Calculated properties

CuAlS2 in P-4m2
functional: r2SCAN
electrons per atom (filled shells, Cu 3d): 9.8
band centre from the valence band top (filled shells, Cu 3d): -1.72 eV
electrons per atom (filled shells, Al 3p): 1.6
electrons per atom (filled shells, S 3p): 4.8
band centre from the valence band top (filled shells, S 3p): -4.39 eV

C₂₀H₁₆Br₂Fe₂ in P2₁/c
functional: r2SCAN+rVV10
electrons per atom (filled shells, Fe 3d): 6.7
band centre from the valence band top (filled shells, Fe 3d): -0.71 eV
electrons per atom (filled shells, C 2p): 3.1
electrons per atom (filled shells, H 1s): 0.7
band centre from the valence band top (filled shells, H 1s): -7.12 eV
electrons per atom (filled shells, Br 4p): 5.1

Yb₂Pd₂Cd in P4/mbm
functional: r2SCAN
electrons per atom (filled shells, Cd 4d): 9.9
band centre from the Fermi level (filled shells, Cd 4d): -8.95 eV

MnCu₇Al₄ in P-1
functional: r2SCAN
electrons per atom (filled shells, Mn 3d): 5.7
band centre from the Fermi level (filled shells, Mn 3d): -3.05 eV
electrons per atom (filled shells, Cu 3d): 9.7
band centre from the Fermi level (filled shells, Cu 3d): -3.72 eV
electrons per atom (filled shells, Al 3p): 2.7
band centre from the Fermi level (filled shells, Al 3p): -4.27 eV

Ti₂AlSb₃ in P-4m2
functional: r2SCAN
electrons per atom (filled shells, Ti 3d): 3.0
band centre from the Fermi level (filled shells, Ti 3d): -1.49 eV
electrons per atom (filled shells, Al 3p): 2.2
electrons per atom (filled shells, Sb 5s): 1.6
band centre from the Fermi level (filled shells, Sb 5s): -9.46 eV
electrons per atom (filled shells, Sb 5p): 3.5

Y₂RhPtAl₄ in Amm2
functional: r2SCAN
electrons per atom (filled shells, Y 4d): 2.0
band centre from the Fermi level (filled shells, Y 4d): -2.37 eV
electrons per atom (filled shells, Rh 4d): 8.5
band centre from the Fermi level (filled shells, Rh 4d): -2.80 eV
electrons per atom (filled shells, Pt 5d): 9.0
band centre from the Fermi level (filled shells, Pt 5d): -4.17 eV

KBiCd₂F₈ in Pmmm
functional: r2SCAN
electrons per atom (filled shells, Cd 4d): 10
band centre from the valence band top (filled shells, Cd 4d): -5.47 eV
electrons per atom (filled shells, F 2p): 5.7
band centre from the valence band top (filled shells, F 2p): -2.23 eV

C₂H₈Cl₅Hg₂N in P2₁/c
functional: r2SCAN+rVV10
electrons per atom (filled shells, N 2p): 3.5
band centre from the valence band top (filled shells, N 2p): -7.08 eV
electrons per atom (filled shells, H 1s): 0.6
band centre from the valence band top (filled shells, H 1s): -5.38 eV
electrons per atom (filled shells, Hg 5d): 9.9
band centre from the valence band top (filled shells, Hg 5d): -5.31 eV